We ran LDA on W4S5Se3 (Pm) (+2% biaxial strain in the (001) plane) and found that its calculated Eg is 0.63 eV.